Calculated properties

| Formula | Case | Method | Remark | Result |
|---|---|---|---|---|
| Mo((CH3)3CN)2(N(CH3)2)2* → Mo((CH3)3CN)(N(CH3)2)2* + (CH3)3CN* on Mo(110) with 5.7 CH3/nm² preadsorbed | 1.75 nm² cell | harmonic transition-state theory on RPBE//rev-vdW-DF2 | getting through the layer probably has a higher barrier; may be too fast, as any rise to the separated fragments isn't counted; the reactant is unbound in this method, so this means little | log₁₀ of the forward rate constant kf (s⁻¹) at 200 °C -41.4; log₁₀ of the forward rate constant kf (s⁻¹) at 300 °C -33.2; log₁₀ of the forward rate constant kf (s⁻¹) at 400 °C -27.3 |
| IrH(PF3)4* → Ir(PF3)4* + H* on Ir(111) precovered with 1.9 PF3/nm² | 1.61 nm² cell | harmonic transition-state theory on r²SCAN+rVV10//rev-vdW-DF2 | the same calculation in rev-vdW-DF2 missed its lab check on clean surfaces' barriers; an adsorbed state may be short-lived; only a state on top of the layer, and a chemisorbed one may have been missed; no saddle, as the path falls straight to the products; may be too fast, as any rise to the separated fragments isn't counted; further bonds break past the saddle | log₁₀ of the forward rate constant kf (s⁻¹) at 200 °C 13.0; log₁₀ of the forward rate constant kf (s⁻¹) at 300 °C 12.8; log₁₀ of the forward rate constant kf (s⁻¹) at 400 °C 12.6 |
| step in which adsorbed N2H4 and adsorbed F react to give adsorbed NH2NH and adsorbed HF on Hf/N-terminated HfN(100) | - | harmonic transition-state theory on rev-vdW-DF2 | this method missed its lab check on barriers; freeing the products takes more than this barrier; a lower minimum lies just before the saddle; probably too high; no saddle, and the path may rise further; a reactant or product has no intact minimum | log10 of the forward reaction rate per site in s⁻¹ at unit coverages and 200 °C -0.6; log10 of the forward reaction rate per site in s⁻¹ at unit coverages and 300 °C 2.0; log10 of the forward reaction rate per site in s⁻¹ at unit coverages and 400 °C 3.8 |
| reaction Sc(MeCp)* → Sc(cyclo[C(CH2)CHCHCHCH])* + H* on Sc/Si-terminated ScSi(010) (axes c < a < b) | - | harmonic transition-state theory on optB88-vdW//rev-vdW-DF2 | the same calculation in rev-vdW-DF2 missed its lab check on barriers; the barrier may be too low, as DFT didn't follow the whole path | log₁₀ of the forward rate constant kf (s⁻¹) at 200 °C 8.6; log₁₀ of the forward rate constant kf (s⁻¹) at 300 °C 9.3; log₁₀ of the forward rate constant kf (s⁻¹) at 400 °C 9.7; log10 of the reverse rate coefficient in s⁻¹ per surface site at 300 °C, for unit coverages of the reacting species 5.5 |
| splitting of chemisorbed CH3CC into adsorbed CH2CC and a hydrogen adatom on Si-terminated Mo5Si3(110) | - | harmonic transition-state theory on r²SCAN+rVV10//rev-vdW-DF2 | the same calculation in rev-vdW-DF2 missed its lab check on barriers; the barrier may be too low, as DFT didn't follow the whole path | log₁₀ of the forward rate constant kf (s⁻¹) at 200 °C -2.1; log₁₀ of the forward rate constant kf (s⁻¹) at 300 °C 0.3; log₁₀ of the forward rate constant kf (s⁻¹) at 400 °C 2.0; log10 of the reverse rate coefficient in s⁻¹ per surface site at 300 °C, for unit coverages of the reacting species 3.6 |
| F transfer from adsorbed SiF2 to the Si/Ti-terminated C54-TiSi2(131) surface (unit cell with a < b < c) to give SiF* and F* | - | harmonic transition-state theory on r²SCAN+rVV10//rev-vdW-DF2 | the same calculation in rev-vdW-DF2 missed its lab check on barriers | log₁₀ of the forward rate constant kf (s⁻¹) at 200 °C 11.9; log₁₀ of the forward rate constant kf (s⁻¹) at 300 °C 12.0; log₁₀ of the forward rate constant kf (s⁻¹) at 400 °C 12.1; log10 of the reverse rate coefficient in s⁻¹ per surface site at 300 °C, for unit coverages of the reacting species 9.0; base-10 logarithm of the reactive sticking coefficient at 300 °C 0.0 |
| reaction Ru(C2H5)Cp(CO)2* → Ru(C2H5)Cp(CO)* + CO* on Ru(10-11) | - | harmonic transition-state theory on RPBE//rev-vdW-DF2 | the saddle is mainly another motion than the bond's breaking | log₁₀ of the forward rate constant kf (s⁻¹) at 200 °C 10.7; log₁₀ of the forward rate constant kf (s⁻¹) at 300 °C 11.1; log₁₀ of the forward rate constant kf (s⁻¹) at 400 °C 11.4 |
| reaction Co(tmeda)Cl2* → CoCl2* + tmeda* on Si-terminated CoSi2(111) precovered with 8.1 H per nm² | 1.49 nm² cell, tmeda: tetramethylethylenediamine | harmonic transition-state theory on r²SCAN+rVV10//rev-vdW-DF2 | the same calculation in rev-vdW-DF2 missed its lab check on clean surfaces' barriers; an adsorbed state may be short-lived; it may split as it lands; the layer has a lower arrangement that the search missed; may be too fast, as any rise to the separated fragments isn't counted | log₁₀ of the forward rate constant kf (s⁻¹) at 200 °C 4.6; log₁₀ of the forward rate constant kf (s⁻¹) at 300 °C 6.1; log₁₀ of the forward rate constant kf (s⁻¹) at 400 °C 7.2 |
| dissociation of adsorbed NH3 into adsorbed NH2 and H on Rh(111) at an EtCp precoverage of 1.9 nm⁻² | 1.57 nm² cell | harmonic transition-state theory on rev-vdW-DF2 | this method missed its lab check on clean surfaces' barriers | log₁₀ of the forward rate constant kf (s⁻¹) at 200 °C 3.6; log₁₀ of the forward rate constant kf (s⁻¹) at 300 °C 5.2; log₁₀ of the forward rate constant kf (s⁻¹) at 400 °C 6.4; log10 of the reverse rate coefficient in s⁻¹ per surface site at 300 °C, for unit coverages of the reacting species 4.6; log₁₀ of the reaction probability per gas-surface collision at 300 °C, without blocking by the layer -5.1 |
| splitting of surface-bound CH3CH(CH3)NCHCH into surface-bound CH3CH(CH2)NCHCH and one hydrogen adatom on the nickel/silicon-terminated (010) face of NiSi (b the shortest axis, c the longest) | - | harmonic transition-state theory on r²SCAN+rVV10//rev-vdW-DF2 | the same calculation in rev-vdW-DF2 missed its lab check on barriers | log₁₀ of the forward rate constant kf (s⁻¹) at 200 °C 2.9; log₁₀ of the forward rate constant kf (s⁻¹) at 300 °C 4.5; log₁₀ of the forward rate constant kf (s⁻¹) at 400 °C 5.6; log10 of the reverse rate coefficient in s⁻¹ per surface site at 300 °C, for unit coverages of the reacting species -1.5 |
| CHCHCHC* dissociation to CCHCHC* and H* on Mo/Si-terminated t-MoSi2(110) | - | harmonic transition-state theory on rev-vdW-DF2 | this method missed its lab check on barriers | log₁₀ of the forward rate constant kf (s⁻¹) at 200 °C 6.3; log₁₀ of the forward rate constant kf (s⁻¹) at 300 °C 7.5; log₁₀ of the forward rate constant kf (s⁻¹) at 400 °C 8.3; log10 of the reverse rate coefficient in s⁻¹ per surface site at 300 °C, for unit coverages of the reacting species 6.2 |
| step RuCl4* → RuCl3* + Cl* on H-precovered CsCl-type RuSi(110) (Ru/Si termination, 12.3 H nm⁻²) | 0.97 nm² cell | harmonic transition-state theory on rev-vdW-DF2 | this method missed its lab check on clean surfaces' barriers; the surface itself rearranges; the layer rearranges into a higher form than its reference, and a lower one may exist; the saddle has no imaginary mode on a rigid slab; may be too fast, as any rise to the separated fragments isn't counted | log₁₀ of the forward rate constant kf (s⁻¹) at 200 °C 11.8; log₁₀ of the forward rate constant kf (s⁻¹) at 300 °C 12.0; log₁₀ of the forward rate constant kf (s⁻¹) at 400 °C 12.1 |
| Al(N(CH3)2)2* + ZrBr4* → Al(N(CH3)2)2Br* + ZrBr3* on Al-terminated D0_23 ZrAl3(110) | - | harmonic transition-state theory on rev-vdW-DF2 | this method missed its lab check on barriers | log10 of the forward reaction rate per site in s⁻¹ at unit coverages and 200 °C 6.4; log10 of the forward reaction rate per site in s⁻¹ at unit coverages and 300 °C 7.5; log10 of the forward reaction rate per site in s⁻¹ at unit coverages and 400 °C 8.3; log10 of the reverse rate coefficient in s⁻¹ per surface site at 300 °C, for unit coverages of the reacting species 10.6 |
| Al(N(CH3)2)2 + RuCl4 → Al(N(CH3)2)2Cl + RuCl3 (all species adsorbed, RuAl(110), Al/Ru termination) | - | harmonic transition-state theory on r²SCAN+rVV10//rev-vdW-DF2 | the same calculation in rev-vdW-DF2 missed its lab check on barriers; the slab's lower magnetic state isn't used | log10 of the forward reaction rate per site in s⁻¹ at unit coverages and 200 °C 9.5; log10 of the forward reaction rate per site in s⁻¹ at unit coverages and 300 °C 10.1; log10 of the forward reaction rate per site in s⁻¹ at unit coverages and 400 °C 10.6; log10 of the reverse rate coefficient in s⁻¹ per surface site at 300 °C, for unit coverages of the reacting species 8.7 |
| the reaction Al(CH3CH(CH2)CH3)2(iPr-amd)* → Al(CH3CH(CH2)CH3)2* + iPr-amd* on Al-terminated NiAl(100) | iPr-amd: N,N'-diisopropylacetamidinate | harmonic transition-state theory on optB88-vdW//rev-vdW-DF2 | the same calculation in rev-vdW-DF2 missed its lab check on barriers | log₁₀ of the forward rate constant kf (s⁻¹) at 200 °C 12.1; log₁₀ of the forward rate constant kf (s⁻¹) at 300 °C 12.4; log₁₀ of the forward rate constant kf (s⁻¹) at 400 °C 12.6; log10 of the reverse rate coefficient in s⁻¹ per surface site at 300 °C, for unit coverages of the reacting species 1.9; base-10 logarithm of the reactive sticking coefficient at 300 °C 0.0 |
| Si2H6* + Br* → SiH3SiH2* + HBr* step on Si-terminated NbSi2(10-12) bearing a Br precoverage of 6.5 atoms per nm² | 1.53 nm² cell | harmonic transition-state theory on r²SCAN+rVV10//rev-vdW-DF2 | the same calculation in rev-vdW-DF2 missed its lab check on clean surfaces' barriers; the surface itself rearranges; an adsorbed state may be short-lived; the barrier may be too high, as the path starts above the reactants' lowest state; the layer rearranges into a higher form than its reference, and a lower one may exist | log10 of the forward reaction rate per site in s⁻¹ at unit coverages and 200 °C -11.4; log10 of the forward reaction rate per site in s⁻¹ at unit coverages and 300 °C -7.4; log10 of the forward reaction rate per site in s⁻¹ at unit coverages and 400 °C -4.5 |
| SiCl* + H* → HCl* + Si* on Co(0001) | - | harmonic transition-state theory on RPBE//rev-vdW-DF2 | the path's real top is probably higher; only an estimate, as no saddle converged | log10 of the forward reaction rate per site in s⁻¹ at unit coverages and 200 °C -9.1; log10 of the forward reaction rate per site in s⁻¹ at unit coverages and 300 °C -5.0; log10 of the forward reaction rate per site in s⁻¹ at unit coverages and 400 °C -2.2; log10 of the reverse rate coefficient in s⁻¹ per surface site at 300 °C, for unit coverages of the reacting species 9.8 |
| elementary step Al(CH3CH(CH2)CH3)(Cp)* → Al(CH3CH(CH2)CH3)* + (Cp)* on the mixed Al/Rh termination of RhAl(110) | - | harmonic transition-state theory on rev-vdW-DF2 | this method missed its lab check on barriers; an adsorbate's ring lies on the surface, and has nearly left its metal | log₁₀ of the forward rate constant kf (s⁻¹) at 200 °C 10.7; log₁₀ of the forward rate constant kf (s⁻¹) at 300 °C 11.2; log₁₀ of the forward rate constant kf (s⁻¹) at 400 °C 11.5 |
| TaI5* → TaI4* + I* on Cl-precovered, Si-terminated TaSi2(10-12) (7.9 Cl/nm²) | 1.53 nm² cell | harmonic transition-state theory on r²SCAN+rVV10//rev-vdW-DF2 | the same calculation in rev-vdW-DF2 missed its lab check on clean surfaces' barriers; the surface itself rearranges; the layer rearranges into a lower form than its reference; an adsorbed state may be short-lived; counts from the reactant's rearranged layer; the top may be too high, as its layer is in a higher form than the reactant's; may include a further rebuilding of the surface; only an estimate, as no saddle converged; may be too fast, as any rise to the separated fragments isn't counted | log₁₀ of the forward rate constant kf (s⁻¹) at 200 °C 2.7; log₁₀ of the forward rate constant kf (s⁻¹) at 300 °C 4.4; log₁₀ of the forward rate constant kf (s⁻¹) at 400 °C 5.6 |
| SiCl3(ads) → SiCl2(ads) + Cl(ads) on HfSi(210) (Si termination, b < c < a setting) | - | harmonic transition-state theory on r²SCAN+rVV10//rev-vdW-DF2 | the same calculation in rev-vdW-DF2 missed its lab check on barriers | log₁₀ of the forward rate constant kf (s⁻¹) at 200 °C 11.6; log₁₀ of the forward rate constant kf (s⁻¹) at 300 °C 11.8; log₁₀ of the forward rate constant kf (s⁻¹) at 400 °C 12.0; log10 of the reverse rate coefficient in s⁻¹ per surface site at 300 °C, for unit coverages of the reacting species 8.7 |
| N(CH3)2 dissociation step Al(N(CH3)2)3* → Al(N(CH3)2)2* + N(CH3)2* on Al/Sc-terminated Al3Sc(111), Cl precoverage 6.9 nm⁻² | 2.03 nm² cell | harmonic transition-state theory on RPBE//rev-vdW-DF2 | the layer rearranges into a higher form than its reference, and a lower one may exist; may be too fast, as any rise to the separated fragments isn't counted; the reactant is unbound in this method, so this means little | log₁₀ of the forward rate constant kf (s⁻¹) at 200 °C 6.0; log₁₀ of the forward rate constant kf (s⁻¹) at 300 °C 7.1; log₁₀ of the forward rate constant kf (s⁻¹) at 400 °C 7.9 |
| adsorbed PH2 → adsorbed PH + adsorbed H on η2-CuAl(001) with Al/Cu termination, lattice axes labelled so that b < c < a | - | harmonic transition-state theory on rev-vdW-DF2 | this method missed its lab check on barriers | log₁₀ of the forward rate constant kf (s⁻¹) at 200 °C 4.3; log₁₀ of the forward rate constant kf (s⁻¹) at 300 °C 5.9; log₁₀ of the forward rate constant kf (s⁻¹) at 400 °C 7.0; log10 of the reverse rate coefficient in s⁻¹ per surface site at 300 °C, for unit coverages of the reacting species 5.0 |
| ligand-loss step in which adsorbed Al(N(CH3)2)(Cp) sheds its Cp ring, which stays adsorbed, leaving Al(N(CH3)2)*, on the Ni2Al3(10-11) surface terminated by Al | - | harmonic transition-state theory on r²SCAN+rVV10//rev-vdW-DF2 | the same calculation in rev-vdW-DF2 missed its lab check on barriers | log₁₀ of the forward rate constant kf (s⁻¹) at 200 °C 5.8; log₁₀ of the forward rate constant kf (s⁻¹) at 300 °C 7.2; log₁₀ of the forward rate constant kf (s⁻¹) at 400 °C 8.2; log10 of the reverse rate coefficient in s⁻¹ per surface site at 300 °C, for unit coverages of the reacting species 5.0 |
| the reaction HCO* → CH* + O* on Si/Ti-terminated Ti5Si3(0001) | - | harmonic transition-state theory on r²SCAN+rVV10//rev-vdW-DF2 | the same calculation in rev-vdW-DF2 missed its lab check on barriers; run without spin, with rev-vdW-DF2's change with spin added; the program warned about an electronic state | log₁₀ of the forward rate constant kf (s⁻¹) at 200 °C 8.9; log₁₀ of the forward rate constant kf (s⁻¹) at 300 °C 9.7; log₁₀ of the forward rate constant kf (s⁻¹) at 400 °C 10.2 |